Computed values

crystal  system  functional  remark  segregation energy from the film's middle (negative if favorable) [eV per Zn]
unsupported (001) nanosheet comprising 6 cationic layers of orthorhombic Pca21-Hf₀.₅Zr₀.₅O₂  polar axis c, Hf and Zr in alternate planes, 1×2 cell, with 2 × (OH⁻ added on the positive face and H⁺ added on the negative face), doped with 1 Zn for Hf and 1 O vacancy per 53 Å² cell, dopants in the outermost cation layer at the polarization's negative face  PBEsol on r²SCAN+rVV10 geometries  the same calculation in r2SCAN+rVV10 missed its lab check; includes a lasting rearrangement of the host; the doped film is only metastable with the dopants in the middle; includes a rearrangement of a face with the dopants in the middle  -1.292